Simulation summary

| compound | case | method | remark | transition-state energy relative to the adsorbed reactant [eV] | apparent activation barrier, referenced to the gas-phase reactant [eV] |
|---|---|---|---|---|---|
| the reaction Al(dmap)I2* → Al(dmap)I* + I* on Al-terminated θ-CuAl2(001) | dmap: 1-dimethylamino-2-propoxide | rev-vdW-DF2 | this method missed its lab check | 0.05 | -2.10 |